DFT results

C4H8MnN2O6 (C2/c, No. 15) was studied in DFT-HSE06, where its theoretical band gap equals 4.82 eV. Within DFT-r2SCAN, La2FeAl4Ge2 (I4/mmm) is found to have a resistivity times mean free path along worst axis of 71.1 ×10⁻¹⁶ Ω m² and a spin polarisation of current of 23 %.